DFT results

## CsCeF5 (P21/c), (001) surface, ending in CsF over Cs, from the bulk band edges
r2SCAN results
EA: 5.70 eV

## palmierite-type strontium orthovanadate, (01-15) surface plane, terminated by O over 2 O, from the bulk band edges
HSE06 results
EA: 2.23 eV

## ordered Cd0.5Zn0.5Se (#115), (112) surface plane, terminated by Se over CdZn, from the bulk band edges
r2SCAN+rVV10 results
EA: 4.59 eV

## cobaltite (cobalt arsenide sulfide), (001) surface plane, terminated by As over Co, from the bulk band edges
HSE06 results
EA: 4.62 eV

## ScRhZn4 (F-43m), (111) surface, ending in Sc over Zn, from the bulk band edges
r2SCAN results
EA: 2.89 eV

## mcconnellite (copper(I) chromite), (11-20) surface plane, terminated by CuCrO2 over CuCrO2, from the bulk band edges
HSE06 results
EA: 2.02 eV

## Sr5CaTe6 (#12), (010) surface plane, terminated by Sr2Te2 over SrCaTe2, from the bulk band edges
r2SCAN+rVV10 results
EA: 2.61 eV

## LiBa2GaS4 (#11), (10-4) surface plane, terminated by a half layer of LiBa2GaS4 over LiBa2GaS4, from the bulk band edges
HSE06 results
EA: 1.88 eV